Simulation summary

crystal	symmetry	case	method	density of states within about 0.2 eV of the Fermi level [states/eV per atom]
ordered Ta0.5Nb0.5C(11-20) slab	P-6m2	9.2 Å film	PBEsol	0.552
La1 Mg2 Ni1(0 0 1) slab	Cmcm	12.4 Å film	r2SCAN	0.467
HfPd2	-	(110) film, about 10 Å thick	PBEsol	0.551
N3 Nb5 V1(0 1 0) slab	Cm	9.1 Å film	PBE	0.772